rhombohedral C1 Cr1 N1 Nb1 [R3m, No. 160], (11-20) surface plane, thickness t = 7.6 Å by r2SCAN meta-GGA (remark: doubtful) => surface energy σ 2.9 J m-2
Pd2 Te3, slab model of the (10-10) surface, ~11 Å thick by optPBE-vdW => workfunction 4.9 eV
rhombohedral Cl6 Cu2 Sn1 [R3, No. 146], O on the Cl site (site 2 of 2), 1/24 substitution by r²SCAN+rVV10 => cell spin magnetic moment 0.997 μ_B, maximum site-projected spin moment 0.462 μ_B
monoclinic ordered Hf0.5Ti2.5Rh4In [P2/m, No. 10] by r2SCAN meta-GGA => density of electronic states g(E) within roughly 0.4 eV on either side of the Fermi level 0.804 states/eV per atom
monoclinic As1 Cs2 Tl1 [P2_1/m, No. 11], (010) surface plane, thickness t = 9.9 Å by HSE06 hybrid DFT => average nearest-neighbor distance 3.165 Å, film thickness (nucleus to nucleus) 8.353 Å, minimum interatomic distance 2.728 Å
Zr4ZnIn [C2/m] by vdW-DF-C09 => density of electronic states g(E) within roughly 0.2 eV on either side of the Fermi level 0.897 states/eV per atom
rhombohedral La1 Se5 Y4 [R-3m, No. 166], neutral Se vacancy defect (site 2 of 3), 30-atom cell, chemical potentials of the pure elements by HSE06 hybrid DFT (remark: doubtful: it includes the strain energy of another functional's geometry) => energy of formation 4.1 eV
monoclinic Na1 S1 Sb1 Se1 [P2/m, No. 10] by PET-OMat-S (machine-learned potential) (remark: doubtful: the cell and its end members may not have kept one structure) => mixing enthalpy with respect to R-3m NaSbSe2 and R-3m NaSbS2 11.70 meV/atom